{"formula": "Ba3MgO", "sg": "Pm-3m", "case": "Sn substituting for Mg, 1 in 8", "xc": "AM05", "average DOS within approximately ±0.4 eV of the Fermi level [states/eV per atom]": 0.883}